Simulation summary

crystal  symmetry  system  theory  remark  result
gaseous InMe(NCO)⁺  -  singlet, cation of: (isocyanato)(methyl)indium  ωB97X-D3(BJ)  -  ZPE correction 1.356 eV; lowest harmonic frequency 26 cm^-1; maximum harmonic vibrational wavenumber 3201 cm^-1
p(2×1)-O/Mo(110) (0.5 ML, threefold hollow)  -  C atom (in C2H5; bonded to 2 H and C, and to 2 Mo of the surface) of reacted AlEt3 (split into C4H10Al (on O) and C2H5 (on Mo)), areal coverage of 0.89 per square nanometer  r2SCAN ΔSCF on r2SCAN+rVV10 geometries  not checked against measurements; other products may be lower  core-level C 1s binding-energy shift (relative to C bonded to 2 H, C and Al in gaseous AlEt3, after adding the adsorbate-free surface's work function) -0.73 eV; initial-state part of the C 1s shift (relative to C bonded to 2 H, C and Al in gaseous AlEt3, after adding the adsorbate-free surface's work function) 2.13 eV; final-state (screening) part of the C 1s shift (relative to C bonded to 2 H, C and Al in gaseous AlEt3, after adding the adsorbate-free surface's work function) -2.86 eV
P at the coincidence interface of Ru(0001) with Si-terminated 3C-SiC(111)  -  substituting on the most open Ru site, one solute atom per 0.76 nm², matched at 4:3 surface cells, rotated by 30°, SiC strained by 1.4% and 1.4%  DFT (r2SCAN)  not checked against measurements; an idealized interface, with no sites tried inside the SiC  segregation energy ΔE_seg from a bulk Ru substitutional site (negative if bound) -1.01 eV
single gas-phase pair of neutral Xe and Ba atoms  -  lowest-energy electronic solution found, classical scattering integral over the repulsive part of the pair potential, energy as E_CM  scalar-relativistic r2SCAN  not checked against measurements  σ_m at 100 eV 7.07 Å²; σ_m at 300 eV 4.18 Å²; σ_m at 1000 eV 2.21 Å²; σ_m at 3000 eV 1.16 Å²
single gas-phase pair of neutral As and Re atoms  -  zero of energy at infinitely separated atoms, lowest electronic state obtained  scalar-relativistic LDA  not checked against measurements; lacks spin-orbit coupling, which matters here  two-body interaction energy at 1 Å separation 184.5 eV; two-body interaction energy at 1.1 Å separation 115.4 eV; two-body interaction energy at 1.2 Å separation 72.91 eV; two-body interaction energy at 1.3 Å separation 45.59 eV; two-body interaction energy at 1.4 Å separation 27.29 eV; two-body interaction energy at 1.5 Å separation 14.82 eV
gaseous BF2(NH3)  -  name: amminedifluoroboron  ωB97M-V without VV10//ωB97X-D3(BJ)  not checked against measurements  electronic contribution to the mean static polarizability 6.24 Å3
clean Ge(100)-p(2×2) with buckled dimers  -  reacted XeF2 (split into Xe (with no bond to the surface) and 2 × F (on Ge)), areal coverage of 0.78 per square nanometer  r2SCAN on r2SCAN+rVV10 geometries  other products may be lower  change in the vacuum energy level from the adsorbate-free to the adsorbate-covered surface 0.30 eV
fluorinated α-Al2O3(0001), with 10.2 F per nm²  -  reaction AlBr2* + F* → Al vacancy + AlFBr2(g) at a top Al atom (originally bonded to 3 F and 3 O), in a rebuilt form of the surface, 1.37 nm² cell  RPBE//r2SCAN+rVV10  not checked against measurements; the starting site has a lower form; the surface has many rebuilt forms, and lower ones may exist  etch product desorption energy 2.44 eV
a Ga dangling bond (backed by three N) near the interface of Si3N4 on the polar faces of GaN  -  0.6 Å into the GaN from interface 1, the Ga face, (0001), of GaN against Si3N4, total charge 0, reaction: Ga-H + H′2 → Ga-H′ + HH′  DFT (r2SCAN)  one path at one site in one model; the H2 is bound to the site; the end is hardly a minimum; only H's modes are counted, with one too many at the saddle; not checked against measurements  ZPE correction to the forward barrier (H) 0.043 eV; ZPE correction to the forward barrier (D) 0.030 eV; zero-point contribution to the barrier of the back reaction with hydrogen -0.008 eV; ZPE(transition state) − ZPE(final state) for deuterium -0.006 eV; ZPE correction to ΔE_rxn with ordinary hydrogen (protium) 0.051 eV; zero-point energy contribution to ΔE of reaction, with deuterium 0.036 eV
COOH* → CO* + OH* reaction on nickel-terminated δ-Ni2Si(100) (axes b < a < c)  -  -  harmonic transition-state theory on r2SCAN+rVV10//rev-vdW-DF2  the same calculation in rev-vdW-DF2 missed its lab check on barriers  base-10 logarithm of the forward reaction rate constant in s⁻¹ at 200 °C 11.3; base-10 logarithm of the forward reaction rate constant in s⁻¹ at 300 °C 11.8; base-10 logarithm of the forward reaction rate constant in s⁻¹ at 400 °C 12.1; log10 of the reverse rate constant in s⁻¹ at 300 °C, per site at unit coverages 1.1
single gas-phase pair of neutral Pd and Cd atoms  -  lowest-energy electronic state found  scalar-relativistic r2SCAN  -  relative energy E_rel of the second-lowest vs. the lowest electronic configuration found at 0.35 Å 0.41 eV; relative energy E_rel of the second-lowest vs. the lowest electronic configuration found at 0.4 Å 0.25 eV; relative energy E_rel of the second-lowest vs. the lowest electronic configuration found at 0.45 Å 0.76 eV; relative energy E_rel of the second-lowest vs. the lowest electronic configuration found at 0.9 Å 0.32 eV; relative energy E_rel of the second-lowest vs. the lowest electronic configuration found at 1 Å 0.61 eV; relative energy E_rel of the second-lowest vs. the lowest electronic configuration found at 1.1 Å 0.06 eV
α-cristobalite SiO2 (101) with silanol number α_OH = 4.9 nm⁻² (single silanols)  -  C atom (in C6H20Hf2N3O3; bonded to 3 H and N; one of 6 alike) of the adsorbed product of the step Hf-O-H* + Hf(NMe2)4 → Hf-O-Hf(NMe2)3* + HNMe2 (earlier: HfCl4 binds at O-H and loses Cl as HCl, then H2O replaces the grafted group's Cl with OH, releasing HCl (three times)), areal coverage of 0.61 per square nanometer  r2SCAN ΔSCF on r2SCAN+rVV10 geometries  its lab check passed, but had no case like this; the product may have lower forms  C 1s XPS binding energy referred to the vacuum level of the surface before adsorption and calibrated to a single measured peak 290.73 eV
the reaction CHCO* → CH* + CO* on Rh(211)  -  -  r2SCAN+rVV10//rev-vdW-DF2  the same calculation in rev-vdW-DF2 missed its lab check; the slab's lower magnetic state isn't used  E_a from the adsorbed reactant 0.80 eV
polar orthorhombic (Pca21) ZrO2 with Ca on 3.12% of the cation sites and compensating vacancies on 1.56% of the O sites  -  (111) film at +1% biaxial strain, one quasi-random Zr31CaO63 cell, single domain, axis 1 the long one and 3 along the polarization as counted from fluorite  DFT (PBEsol)  not checked against measurements  C44 74 GPa; C55 69 GPa; C66 101 GPa
wurtzite-type GaN with magnesium substituted on 4.17% and tantalum on 2.08% of the cation sites  -  zero stress, single Ga45Mg2TaN48 SQS, monodomain state  DFT (PBEsol)  the same calculation in r2SCAN+rVV10 missed its lab check  piezoelectric strain constant d33 3.2 pm/V; piezoelectric strain constant d31 -1.6 pm/V; piezoelectric strain constant d15 -3.3 pm/V; effective piezoelectric coefficient d33,f of a clamped film along c 2.31 pm/V
hafnium(IV) silicate  I41/amd  vacancy on the Si sublattice, charge +1, spin 3/2, about Cs symmetry, nucleus: Si with 5 O at 1.65 to 1.78 Å, part of the defect, 3.28 Å from the atom with the most spin  PBEsol on HSE06 geometries  this charge is never the stable one; a lower, rearranged state exists; the state is in doubt; the ground state is unsure; the isotropic part lacks core polarization  ²⁹Si a_iso 8.41 MHz; anisotropic ²⁹Si hyperfine constant b (A∥ = a + 2b) -0.22 MHz
aluminium  Fm-3m  brittle cleavage on a (111) plane containing an interstitial helium layer, Γ_He = 3.63 nm⁻² (1 per 4 primitive 2D cells), cell charge q = 0, cut between atomic planes spaced by 2.30 Å, post-cleavage state with He on the geometry-optimized surface  DFT (r2SCAN)  -  E_vac − E_F (of the face with He) 4.1 eV
amorphous indium zinc oxide with an atomic In:Zn ratio of 1:1  -  In atom (with a share of the trapped electrons; neighbours O at 2.16, 2.17 and 2.25 Å; nearest metal In at 2.93 Å; 4.36 Å from the defect) at interstitial H (charge -1; as a hydroxyl; nearest metals Zn at 2.5 Å, In at 2.6 Å, In at 2.7 Å, Zn at 2.8 Å and In at 2.8 Å)  DFT (r2SCAN)  such values missed their lab check, which had only other elements; a learned potential made the glass; it may ionize in a larger cell; metals trap two of the electrons, and in HSE06 such forms are almost never as stable as charge +1; includes a lasting rearrangement of the glass  ¹¹⁵In C_Q 231 MHz; quadrupolar asymmetry parameter η_Q 0.61
2H-aluminium nitride  -  vanadium substituting for Al, defects of charge +2 at 1×10²⁰ cm⁻³, no scattering by free electrons or holes, mean over crystal directions  r2SCAN + T-matrix and Boltzmann transport  this method missed its lab check on dopants that give free carriers; the defect's scattering is probably a little low  lattice thermal conductivity at 300 K with a boundary scattering length of 20 nm 29.8 W m-1 K-1; lattice thermal conductivity at 300 K with a boundary scattering length of 100 nm 67.2 W m-1 K-1; lattice thermal conductivity at 300 K with a boundary scattering length of 1000 nm 130 W m-1 K-1
wurtzite-type AlN with strontium substituted on 12.5% and germanium on 12.5% of the cation sites  -  zero stress, single Al36Sr6Ge6N48 SQS, monodomain state  DFT-LDA  not checked against measurements  e33 piezoelectric coefficient 1.29 C m⁻²; e31 piezoelectric coefficient -0.48 C m⁻²; e15 piezoelectric coefficient -0.42 C m⁻²; effective thin-film piezoelectric coefficient e31,f -0.91 C m⁻²
ReH4 → ReH3 + H (gas phase)  -  -  B2GP-PLYP-D3(BJ)//ωB97X-D3(BJ)  not checked against measurements; a ground state's spin is unsure  D_0 2.80 eV
amorphous indium zinc oxide with an atomic In:Zn ratio of 1:2  -  O atom (neighbours Zn at 1.92 Å (which has 4 O), Zn at 1.99 Å (4 O), Zn at 2.11 Å (4 O), In at 2.12 Å (4 O); 2.94 Å from the defect) at an O vacancy (charge +1; the missing O was bonded to 1 In and 3 Zn; nearest metals In at 2.2 Å, Zn at 2.4 Å, Zn at 2.5 Å, Zn at 2.6 Å and Zn at 3.3 Å)  HSE06 on r2SCAN geometries  a learned potential made the glass; the structure isn't a minimum in HSE06; it may ionize in a larger cell; this form is never the stable one in HSE06  l = 0 component of the spin population in the atom's PAW augmentation sphere 0.008 electrons; p-orbital spin population in the atom's PAW sphere 0.075 electrons
isolated slab with 5 metal-atom layers built from bulk P21/c Hf0.5Zr0.5O2 in the (111) orientation  -  alternating Hf/Zr layers, NH substituted for O at 4 site(s) per 49 Å² cell on each side  r2SCAN+rVV10  not checked against measurements; sensitive to the arrangement of H  vacuum-level difference ΔE_vac between the two sides (absolute value) 0.03 eV; ionization potential change ΔI compared with the bare slab (bulk valence band top to vacuum level, both faces averaged) -1.63 eV
elementary step NBN* + * → BN* + N* on Ru(10-15)  -  -  RPBE//rev-vdW-DF2  not checked against measurements  ΔE_rxn (species adsorbed separately) -0.67 eV